* CdHg2Zn2Se5 (Imm2): PET-OMAD-S (machine-learned potential) V/N 26 Å³/atom
* monoclinic Sr2Bi2O2S3 (C2/m): MACE-MPA-0 (machine-learned potential) bulk elastic modulus 36 GPa
* tetragonal SrMg4 (I4/m), (110) face, 5.1 Å film: r2SCAN E_surf 0.6 J m-2
* orthorhombic La2Zn5Al3 (C222): r2SCAN DOS near EF (about ±0.4 eV) 0.401 states/eV per atom
* tetragonal HfSc2Ru2Ga (I4/mmm): rev-vdW-DF2 DOS near EF (about ±0.4 eV) 0.399 states/eV per atom
* tetragonal PtCu4 (I4/mmm), (110) face, 3.9 Å film: r2SCAN E_surf 1.8 J m-2
* tetragonal HfTiMoCu (P4mm), (110) face, 4.6 Å film: HSE06 (remark: doubtful: it includes the strain energy of another functional's geometry) E_surf 2.0 J m-2
* tetragonal MgSc2Ge2 (P4/mbm): N12 DOS near EF (about ±0.2 eV) 0.372 states/eV per atom
* Sr3Mg2Zn7 (C2/m), (100) surface, 9.3 Å film: r2SCAN+SOC WF 3.0 eV
* YSc2InN4 (Cmmm), neutral O interstitial, 32-atom cell, from the pure elements: r2SCAN ΔEf 0.0 eV
* monoclinic Mg3Zn3S4Se2 (Cm), substitutional antimony on the selenium site (next to 2 Mg and 2 Zn), 1 in 6: HSE06 lattice parameter a 14.90 angstrom, lattice constant b 3.952 angstrom, c-axis length 9.581 angstrom, mean dopant–neighbour distance over the 4 closest atoms 2.677 angstrom, relative change in volume per atom 1.410 %
* monoclinic Ni5O8 (C2/m), neutral vacant nickel site (site 3 of 3), 26-atom cell: r2SCAN (remark: not the ground state) computed highest occupied to lowest unoccupied eigenvalue gap 0.000 eV
* Zr2C (R-3m), (10-11) surface, 11.3 Å film: HSE06 DOS near EF (about ±0.2 eV) 0.407 states/eV per atom
* monoclinic PdAuAg4 (C2/m), (100) face, 17.0 Å film: HSE12 WF 4.0 eV
* orthorhombic ordered In0.75Al0.25As0.5Sb0.5 (Pmm2), neutral vacant arsenic site (next to 2 Al and 2 In), 32-atom cell: r2SCAN average outward breathing displacement of the defect's nearest neighbours -0.023 angstrom, maximum host-atom displacement Δr_max 0.552 angstrom
* cubic Ti3Te (Pm-3n), neutral tellurium-on-titanium antisite defect, 32-atom cell: HSE06 DOS near EF (about ±0.4 eV) 0.800 states/eV per atom
* MgZrRhIn (F-43m), neutral Zr vacancy, 32-atom cell: r2SCAN average outward breathing displacement of the defect's nearest neighbours -0.453 angstrom, maximum host-atom displacement Δr_max 0.962 angstrom
* monoclinic Ti2Pt3Se10 (C2/m), nanosheet, 1 layer: r2SCAN+D3(BJ) ΔEf -0.7 eV/atom
* Ba2Ag2AsSb (P-6m2), neutral Ba vacancy, 24-atom cell, from the pure elements: MS-B86bl (remark: doubtful: it includes the strain energy of another functional's geometry) ΔEf 3.8 eV
* tetragonal Sr2NiH5 (I4mm): MACE-MPA-0 (machine-learned potential) polycrystalline shear modulus in the Voigt-Reuss-Hill approximation 28.73 GPa, VRH-averaged elastic modulus E 71.04 GPa, elastic stiffness coefficient c11 82.38 GPa, elastic stiffness coefficient c12 32.29 GPa, elastic stiffness coefficient c13 25.60 GPa, elastic stiffness coefficient c33 73.77 GPa
* tetragonal Ta2Co (I4/mcm), substitutional chromium on the cobalt site, 1 in 8: PBEsol DOS near EF (about ±0.4 eV) 1.018 states/eV per atom
* orthorhombic BeZnTe2 (Pmc21), (010) face, 21.4 Å film: HSE03 computed Eg (direct) 2.553 eV
* Nb2IrAl3 (P63/mmc), (10-10) surface, 13.4 Å film: r2SCAN E_surf 1.9 J m-2
* CsBrF (I4/mmm): PBEsol V/N 30 Å³/atom